DFT results

According to r2SCAN on r2SCAN+rVV10 geometries, a surface Si atom (bonded to 4 O, and to O of the adsorbate; 1.5 Å below the adsorbate-free surface's top heavy atom) beside intact adsorbed MeCHO on dried amorphous SiO2, with strained, exposed Si and 1.4 free OH per nm² (coverage 0.69 per nm²) (remark: one small patch, and a learned potential made the glass; the surface is metastable, as it has a lower form; at best metastable, as a reacted form is lower) has a ground-state Bader charge of Si of 3.23 e and a final-state Bader charge of Si, including the core-hole charge of 3.35 e. According to r2SCAN, a Mg_Si center in 4H-silicon carbide (P63mc) (4H polytype, charge -2, on the Si site with 4 C at 1.88 to 1.89 Å, atom: Si with 4 C at 1.81 to 1.91 Å, 3.1 Å from the defect) has a ground-state Bader charge of Si of 2.74 e and a Si Bader charge variation ΔQ with respect to the perfect lattice of 0.01 e. At the r2SCAN on r2SCAN+rVV10 geometries level, a surface Si atom (bonded to 2 Si, and to 2 Cl of the adsorbate; 0.7 Å above the adsorbate-free surface's top heavy atom) beside reacted Cl2 (split into 2 × Cl (on Si)) on hydrogen-terminated silicon (111) with one hydrogen atom on each outermost silicon atom (adsorption density 0.87 nm⁻²) (remark: other products may be lower) shows a ground-state Bader charge of Si of 1.22 e and a final-state Bader charge of Si, including the core-hole charge of 0.35 e. According to r2SCAN, an Ir_Si center in beta-silicon nitride (P63/m) (charge state +1) has an average Bader charge of 3 Si atoms 3.1 Å from the defect center of 3.09 e, an average Bader charge of 2 N atoms 3.3 Å from the defect center of -2.31 e, an average Bader charge of 2 Si atoms 3.3 Å from the defect center of 3.08 e and an average Bader charge of 2 Si atoms 3.6 Å from the defect center of 3.08 e. According to r2SCAN on r2SCAN+rVV10 geometries, a surface Si atom (bonded to 4 Ni and Si, and to C of the adsorbate; 0.2 Å above the adsorbate-free surface's top heavy atom) beside reacted AlMe2(OiPr) (split into C4H10AlO (on Ni and Si) and CH3 (on Si)) on bare NiSi(010), in the setting Pnma, whose b is the shortest axis (coverage 0.44 per nm²) (remark: the thin slab distorts; the surface is metastable, as it has a lower form; other products may be lower) has a ground-state Bader charge of Si of 0.96 e and a final-state Bader charge of Si, including the core-hole charge of 0.01 e.